DFT results

WSe3 (C2/m) | PBEsol | density of states within about 0.4 eV of the Fermi level: 0.555 states/eV per atom
Co6PtGe4 (P3m1), -3% biaxial strain in the (0001) plane | LDA | density of states within about 0.4 eV of the Fermi level: 1.137 states/eV per atom | spin polarisation near the Fermi level: -15.51 % | largest spin moment on one atom: 0.504 μB
PuO (R-3m), +1.6% strain applied along the [1-100] axis | HSE06 (remark: doubtful: the cells may be in different spin or electronic states, so their differences needn't come from the stated change) | density of states within about 0.4 eV of the Fermi level: 0.238 states/eV per atom | largest spin moment on one atom: 4.498 μB
InBa (Cmcm) | rMS-RPBEl | density of states within about 0.4 eV of the Fermi level: 0.722 states/eV per atom
Al10WTi (P312), +1.5% equibiaxial strain in (0001) | r2SCAN | density of states within about 0.4 eV of the Fermi level: 0.389 states/eV per atom | spin polarisation near the Fermi level: -20.22 %
GaCu2AgS4 (Pmn2_1), -2% strain applied along the [001] axis | r2SCAN | density of states within about 0.4 eV of the Fermi level: 0.672 states/eV per atom | energy relative to the unstrained cell: 2.374 meV/atom | uniaxial stress, positive in tension: -1.975 GPa
Cd2Be6S5Te3 (P3m1) | PBEsol | density of states within about 0.4 eV of the Fermi level: 0.083 states/eV per atom
ZrUCsTe5 (Pmma), shear strain of +2.25% between the [001] and [010] directions | TM | density of states within about 0.4 eV of the Fermi level: 0.578 states/eV per atom | spin polarisation near the Fermi level: 51.42 % | largest spin moment on one atom: 2.013 μB
Ni7Ge2Si2 (P3m1) | rSCAN | density of states within about 0.4 eV of the Fermi level: 0.501 states/eV per atom
MoNbS4 (P-3m1) | HSE06 | density of states within about 0.4 eV of the Fermi level: 0.291 states/eV per atom
Bi2FeCoO8 (Cmmm) | optPBE-vdW | density of states within about 0.4 eV of the Fermi level: 0.403 states/eV per atom | spin polarisation near the Fermi level: -45.07 %
BAlPSb (P-4m2) | WC | density of states within about 0.4 eV of the Fermi level: 0.155 states/eV per atom
Re7MnB8 (Cm), lattice parameters set to MnFe7B8 values | SCAN+rVV10 | density of states within about 0.4 eV of the Fermi level: 0.395 states/eV per atom
Ga5Te6 (C2/m) | WC | density of states within about 0.4 eV of the Fermi level: 0.327 states/eV per atom
Pt2VMoSe8 (P2) | MS-B86bl | density of states within about 0.4 eV of the Fermi level: 0.299 states/eV per atom | spin polarisation near the Fermi level: -32.48 % | largest spin moment on one atom: 1.517 μB
Sc6P4SeS (C2), lattice parameters set to Sc6As4SeS values | PBEsol | density of states within about 0.4 eV of the Fermi level: 0.325 states/eV per atom
Al6Ni5 (Immm) | HSE06 | density of states within about 0.4 eV of the Fermi level: 0.291 states/eV per atom
Ga3In5As8 (C2/m) | optB86b-vdW (remark: doubtful) | density of states within about 0.4 eV of the Fermi level: 0.503 states/eV per atom
As2S3O2 (C2/c) | r²SCAN+D3(BJ) (remark: doubtful) | density of states within about 0.4 eV of the Fermi level: 0.246 states/eV per atom
Sn3PdP4 (Fmm2) | PBEsol | density of states within about 0.4 eV of the Fermi level: 0.143 states/eV per atom
Ti5Ni6Al (Immm), on the lattice of Ti5Ru6Al | r²SCAN+rVV10 | density of states within about 0.4 eV of the Fermi level: 0.925 states/eV per atom
Ir5CrSc6 (Immm), under 6 GPa | PBEsol | density of states within about 0.4 eV of the Fermi level: 0.504 states/eV per atom | spin polarisation near the Fermi level: -40.72 % | largest spin moment on one atom: 2.714 μB
InZnScY (P4_2/mmc) | PBEsol | density of states within about 0.4 eV of the Fermi level: 0.708 states/eV per atom | energy relative to the F-43m order: 16.87 meV/atom
NbTe3 (P2_1/m) | TM | density of states within about 0.4 eV of the Fermi level: 0.521 states/eV per atom